Simulation summary

PBE0-D3(BJ) gives the gas-phase reaction TeMe2 → TeMe + Me a d_reactant(Te-C), leaving ligand of 2.136 Å, a sum of Wiberg-Mayer bond orders to the leaving ligand of 1.00, a relaxed stretching force constant of the bond being broken of 223 N/m, a Bader charge of the leaving ligand in the reactant of -0.21 e and an electronic dissociation energy to frozen fragments of 286 kJ/mol.